Crystal, Space group, Case, Theory, Remark, Result
Bi2CuCs5, R-3m, "(11-20) facet, 12.9 Å thin film", HSE06, -, computed smallest direct gap 0.562 eV
In2PdSc, Cmcm, "(001) facet, 3.6 Å thin film", LDA, -, density of states within about 0.2 eV of the Fermi level 1.410 states/eV per atom
CsRbH2Cl4, I422, "(100) surface, 3.6 Å film", HISS+SOC, -, electron affinity 1.32 eV
ZnPbTe2, R3m, "two-dimensional structure, 1 layer thick", sX-LDA, doubtful, ionization energy 6.00 eV
Ni3Pt5, P4/mmm, -, LDA, -, density of states within about 0.4 eV of the Fermi level 1.628 states/eV per atom; spin polarisation near the Fermi level -19.81 %; largest spin moment on one atom 0.541 μB
MgMoN2, P63/mmc, "Sr substituting for Mo, 1 in 8", PBEsol, doubtful, net spin moment of the cell 1.363 μB; largest spin moment on one atom 0.197 μB
perovskite GaLuO3, Pnma, "(100) facet, 11.0 Å thin film", r2SCAN+D4, -, ionization energy 6.50 eV
CaInVF6, P312, "neutral Xe interstitial, 27-atom cell", PBEsol+U, -, net spin moment of the cell 6 μB; largest spin moment on one atom 1.960 μB
AgPd2Cr, P4/mmm, -, PBEsol, -, computed band gap 0.00 eV
CuKCl2, -, "(11-20)-cut slab, thickness: approx. 10 Å, indexing: ordered cell, substitution: Cs for outermost K", HSE06, -, electron affinity 1.38 eV
pyrite-type iridium(IV) oxide, -, "substitutional P on the O site, 1 out of 16", SevenNet-0 (machine-learned potential), -, substitution energy 2.97 eV
RhOsSrBaO6, R3, -, LAK, -, energy of formation -2.07 eV/atom